Computed values

the reaction CH3C(CH2)CH3* → CH3C(CH2)CH2* + H* on Al/Rh-terminated RhAl(110) / RPBE//rev-vdW-DF2 (remark: the reactant is unbound in this method, so this means little) / E_TS − E_IS, with the adsorbed reactant as initial state 0.86 eV
gas-phase ion-pair process e⁻ + InH(NH₂)₂ → InH(NH₂)⁺ + NH₂⁻ + e⁻ / PBE0-D3(BJ)//ωB97X-D3(BJ) (remark: not checked against measurements; a structure keeps a stray imaginary mode) / thermodynamic energy threshold E_thr at 0 K 9.13 eV
H-covered RuAl(110) at a coverage of 8.0 H atoms/nm², starting from the clean surface, removal of one surface atom as AlH3(g), A = 1.00 nm² per surface cell / rev-vdW-DF2//r2SCAN+rVV10 (remark: not checked against measurements; an upper bound; r2SCAN+rVV10's magnetism here may be an artefact) / removal energy at the easiest site found, with any ligands taken from the surface 7.03 eV
solid Ru(C8H10O)(acac)2 (C8H10O has SMILES C1=CC2CC=CC(C1)O2), molecular solid, space group: P-1, formula units per primitive cell: 2 / r2SCAN+rVV10//rev-vdW-DF2 (remark: the same calculation in rev-vdW-DF2 missed its lab check on differences between like compounds) / vibrationless sublimation energy Δ_subE at 0 K 152.4 kJ mol⁻¹ / latent heat of sublimation at 298 K, estimated by subtracting 2RT from the static energy 147.4 kJ mol⁻¹
GeI₄(cr), molecular crystal, space group Pa-3, 8 formula units per primitive cell, hypothetical packing copied from the Si analogue / r2SCAN-D4//rev-vdW-DF2 (remark: the same calculation in rev-vdW-DF2 missed its lab check on differences between like compounds; melting and decomposition are ignored; the crystal's vibrations may need more k-points) / log10 VP (Pa, 25 °C) 2.4 / log10 VP (Pa, 75 °C) 3.9 / log10 VP (Pa, 125 °C) 5.1 / log10 VP (Pa, 175 °C) 6.0 / temperature giving 1 Torr saturation vapor pressure over the solid 292 K
the gas-phase reaction Si(CH3)3(OC(CH3)(CHC(CH3)(O))) → Hacac + Si(CH2)(CH3)2, Hacac: acetylacetone (enol) / PBE0-D3(BJ) (remark: the same calculation in ωB97M-V missed its lab check on main-group barriers) / single-step activation enthalpy at 298 K 289.5 kJ mol⁻¹ / single-step activation entropy at 298 K and 1 bar 0 J/(mol K)
alpha-Si₃N₄, interstitial Al / r2SCAN with HSE06 band edges (remark: a lower state may be missing; the guest may have taken a host atom's site; the host's gap may be too narrow) / E(-1/-2) - E_VBM 4.76 eV / E_CBM - E(-1/-2) 1.38 eV
(111) face of bare silver, ordered monolayer of the phosphonic acid C12H27O3P (R-PO(OH)2 → RPO3H* + ½ H2, R = dodecyl), molecular coverage 3.47 nm⁻², 1 per periodic cell / rev-vdW-DF2 (remark: this kind of calculation missed its lab check; such changes were mostly too negative) / ΔΦ -0.59 eV
Fe (Im-3m, no. 229), (110) cleavage through a layer of substitutional Pd on Fe sites, Pd coverage 4.55 atoms nm⁻² or 1 per 4 primitive 1×1 cells, no net cell charge, cleavage through a 1.97 Å interlayer gap / PBEsol (remark: this method missed its lab check) / E_seg per Pd atom (bulk → relaxed cleavage surface, negative values weaken cohesion) -1.08 eV / change in relaxed work of separation ΔW_sep/W_sep,0 relative to the pure crystal -13.4 %
AbA-BcB-stacked parallel H-MoTe₂ bilayer, site order bottom to top, uppercase = anion, E_ext = D/ε0 along +z (up), fixed ions / HSE06 on r2SCAN+rVV10 geometries (remark: not checked against measurements) / electronic polarizability per area α_⊥/ε_0 (from the slope of the potential step versus applied field) 12.48 Å
SiHF₃(ads) → SiF₃(ads) + H(ads) on Si-terminated PtSi(011) (axes b < a < c) / harmonic transition-state theory on rev-vdW-DF2 (remark: this method missed its lab check on barriers) / log10 k_f(200 °C) in s⁻¹ 8.2 / log10 k_f(300 °C) in s⁻¹ 8.8 / log10 k_f(400 °C) in s⁻¹ 9.2 / log₁₀(k_−1/s⁻¹), reverse step, per site with θ = 1 for each reacting adsorbate, T = 300 °C -0.6 / log10 of the reactive sticking probability at 300 °C -4.7
Fe adatom on free-standing 1H-MoS₂ monolayer with a θ = 21.8° 5-7 tilt GB featuring Mo-Mo bonds / RPBE on r2SCAN+rVV10 geometries (remark: not checked against measurements; leaving the opening costs more) / activation energy for penetration of the sheet from the site where it lands 0.91 eV
HfZrO4 (Cmmm), As on Zr's site / DD-RSH-CAM (remark: this method missed its lab check) / maximum stable charge state 1 e / minimum stable charge state -1 e
adsorbed F atom on SiF-precovered Ru(0001), SiF precoverage 7.9 × 10¹⁴ cm⁻², lateral cell area: 1.02 nm² / r2SCAN+rVV10//rev-vdW-DF2 (remark: the same calculation in rev-vdW-DF2 missed its lab check on clean surfaces; the layer has a lower arrangement that the search missed; the search may have missed a lower arrangement of the layer) / chemisorption or physisorption energy (negative if bound) -3.91 eV / change in adsorption energy relative to the clean surface (positive = weaker binding) 0.31 eV
NH₂ adsorbed on the Rh(111) surface with 1.3 preadsorbed Cp ligands per nm², lateral cell area: 1.57 nm² / rev-vdW-DF2 / minimum bond length from adsorbed-species nitrogen to surface rhodium 2.07 Å / internal N-H bond length of the adsorbate 1.02 Å
the aqueous equilibrium [TiCl(OH)3(H2O)2] + Cl⁻ + H⁺ ⇌ [TiOCl2(H2O)3] + H2O / ωB97M-V/SMD//B3LYP-D4 with no outer waters and a literature proton hydration energy (remark: not checked against measurements, and ωB97M-V/SMD's mean absolute error on binding constants is 8.1 log units; a structure keeps a stray imaginary mode) / logarithmic equilibrium constant log K at 25 °C 4.6 / standard Gibbs free energy of reaction at 25 °C -26.2 kJ mol⁻¹
vacancy-compensated La-doped Pca2₁ ZrO₂, La on 6.25% of cation sites and vacancies on 1.56% of O sites, (111) film, -3% biaxial strain, Zr₃₀La₂O₆₃ SQS cell, single domain, axis 1 = long axis, axis 3 ∥ P (fluorite reference) / r2SCAN+rVV10 (remark: not checked against measurements) / e33 -2.80 C/m² / e31 -0.55 C/m² / e32 -2.82 C/m² / e15 0.10 C/m² / e24 0.94 C/m²
the reaction CH2C(C)NCHC* → CHC(C)NCHC* + H* on Ni(111) / r2SCAN+rVV10//rev-vdW-DF2 (remark: not checked against measurements) / reaction energy with each species adsorbed separately 0.18 eV
splitting of adsorbed MoCl₅ into adsorbed MoCl₄ and one chlorine adatom on the silicon-terminated (10-11) plane of hexagonal MoSi₂ / harmonic transition-state theory on rev-vdW-DF2 (remark: this method missed its lab check on barriers; the surface itself rearranges; it probably has a faster way to split) / log10 k_f(200 °C) in s⁻¹ 10.5 / log10 k_f(300 °C) in s⁻¹ 11.0 / log10 k_f(400 °C) in s⁻¹ 11.3 / log₁₀(k_−1/s⁻¹), reverse step, per site with θ = 1 for each reacting adsorbate, T = 300 °C 5.0 / log10 of the reactive sticking probability at 300 °C 0.0
amorphous InGaZnO4, O atom (bonded to 2 Ga and 1 Zn; 3.68 Å from the defect) at an O vacancy (charge +2; the missing O was bonded to 1 Ga and 2 Zn; nearest metals Zn at 1.9 Å, Ga at 2.1 Å, Zn at 2.6 Å, Zn at 2.8 Å and Zn at 3.3 Å) / LAK on r2SCAN geometries (remark: such values missed their lab check; a learned potential made the glass) / C_Q(¹⁷O) 3.27 MHz
gas-phase addition reaction of VOCl₃ with CH₃OH giving V(CH₃O)(OH)Cl₃ / ωB97X-D3(BJ) / molar reaction entropy Δ_rS at T = 298 K and p = 1 bar -151.1 J/(mol K) / zero-point energy correction to the reaction enthalpy 3.3 kJ mol⁻¹
Ta(NH₃)Br₃(ads) → Ta(NH₂)Br₃(ads) + H(ads) on ε-TaN(10-11) (N termination) / rev-vdW-DF2 (remark: this method puts whole depositions too far uphill) / reaction energy with each species adsorbed separately -1.14 eV
an extra Rh atom in amorphous SiO2, charge +1, mean over cells / r2SCAN+rVV10 on r2SCAN geometries (remark: the same calculation in r2SCAN missed its lab check; a learned potential made the glass) / E_m for migration 10 Å away from the lowest-energy site 0.69 eV
BiPdTe (P2₁3, no. 198), geometry optimized at the r²SCAN level / HSE06 + Boltzmann transport with a constant mean free path (remark: the same calculation in r2SCAN missed its lab check; without dispersion, so weakly bound layers or chains may lie too far apart; the mean Hall coefficient's sign depends on the scattering that is assumed) / ordinary low-field Hall coefficient R_H at 295 K (negative for electrons) 2.22 ×10⁻¹⁰ m³/C